First-principles data

compound; symmetry; system; theory; result
ScTiRu6B; F-43m; -; PBEsol+SOC; near-Fermi-level density of states (DOS, window half-width ≈ 0.4 eV) 1.220 states/eV per atom
Ga6P5As; P31m; S substituting for P (site 2 of 2), 1 in 15; r2SCAN meta-GGA; "lattice constant a 6.735 Å; cell parameter along the c axis 6.332 Å; mean distance between the dopant and its 4 nearest neighbours 2.441 Å; relative change in mean atomic volume 0.405 %"